[r2SCAN + T-matrix] 4H-SiC, point defect Mn_Si, 4H, site Si_k, q = -2, 2S = 5 (remark: not checked against measurements; the defect's scattering is probably a little low; a charged defect's resonance can depend on the cell's size; leaves out scattering by the defect's spin or reorientation): first (lowest) phonon-scattering resonance frequency, from phase shifts, whether sharp or broad = 5.6 THz
[r2SCAN + T-matrix] C (Fd-3m), interstitial B, charge +1 (remark: not checked against measurements): first (lowest) phonon-scattering resonance frequency, from phase shifts, whether sharp or broad = 8.8 THz
[HSE06 (partly with r2SCAN force constants) + T-matrix] zinc-blende InAs (F-43m), interstitial H, charge +1 (remark: not checked against measurements; the defect's scattering is probably a little low; a charged defect's resonance can depend on the cell's size; rough, as an atom is too loosely held to be harmonic): first (lowest) phonon-scattering resonance frequency, from phase shifts, whether sharp or broad = 2.4 THz
[HSE06 (partly with r2SCAN force constants) + T-matrix] α-Al2O3 (R-3c), point defect C_O, charge state -2 (remark: not checked against measurements; the defect's scattering is probably a little low; a charged defect's resonance can depend on the cell's size; the change in the bonds probably reaches beyond the atoms calculated): first (lowest) phonon-scattering resonance frequency, from phase shifts, whether sharp or broad = 6.2 THz
[PBEsol (partly with r2SCAN force constants) + T-matrix] ZnInGaO4 (R3m), Pt on In's site, ordered model, charge +1 (remark: not checked against measurements; the defect's scattering is probably a little low; a charged defect's resonance can depend on the cell's size; the real, disordered material conducts heat much less well): first (lowest) phonon-scattering resonance frequency, from phase shifts, whether sharp or broad = 2.4 THz
[HSE06 (partly with r2SCAN force constants) + T-matrix] wurtzite AlN (P63mc), point defect Zn_Al, charge state -1 (remark: not checked against measurements; the defect's scattering is probably a little low; a charged defect's resonance can depend on the cell's size): first (lowest) phonon-scattering resonance frequency, from phase shifts, whether sharp or broad = 4.9 THz